## Cl on O's site in amorphous In-Ga oxide (In:Ga = 1:2), at an O site originally bonded to Ga at 1.88 Å, Ga at 1.94 Å, Ga at 2.03 Å, Ga at 2.07 Å
HISS results
remark: a learned potential made the glass; not checked against measurements; one site in one model; includes a lasting rearrangement of the glass
Fermi level, counted upwards from the conduction band minimum, at which the ion takes two electrons and parts into a neutral O vacancy and a distant ion (charge +1): -0.24 eV

## 4H-SiC (P63mc), Fe on C's site, 4H polytype, quasi-cubic (k) C site, charge +1, 1 unpaired electron, Fe relaxed off the site, like an interstitial beside a vacancy, no free-carrier scattering, 1e20 defects/cm³, 300 K, relaxation-time approximation
PBEsol (partly with r²SCAN force constants) + T-matrix and Boltzmann transport results
remark: the same calculation in r2SCAN missed its lab check on dopants that give free carriers; the defect's scattering is probably a little low; leaves out scattering by the defect's spin or reorientation; may not be converged in the phonon mesh; from a small supercell, whose images affect the defect strongly
phonon frequency (below which 50% of the heat is carried): 2.0 THz
phonon mean free path (below which 50% of the heat is carried): 1200 nm

## ZnGaInO4 (#10), Rh on the Ga site, ordered Ga/Zn rows, net charge -1, S = 1/2 spin state, roughly Cs-symmetric
r²SCAN on HSE06 geometries results
net spin on all the Ga atoms: 0.00 electrons
net spin on all the In atoms: 0.00 electrons
net spin on all the O atoms: 0.17 electrons
net spin on all the Rh atoms: 0.79 electrons
net spin on all the Zn atoms: 0.04 electrons

## Bi at the Σ3 (112)[1-10] symmetric tilt grain boundary in bcc Mo, one solute atom per 0.73 nm²
RPBE results
remark: only its sign in r2SCAN was checked against measurements
Rice-Wang change in the work of separation per solute atom (negative if embrittling) (solute left where the cleavage finds it): -3.81 eV